Simulation summary

LDA run on Ge7C [P-43m] finished: formation energy = 0.31 eV per atom